We ran rev-vdW-DF2 on Sb4Se3 (space group R-3m) (+2% uniaxial strain along [1-100]) and found that its V/N is 29 Å³/atom. We ran MACE-MPA-0 (machine-learned potential) on Sr2Y2LiAgSe6 (space group No. 38) and found that its V/N is 26 Å³/atom.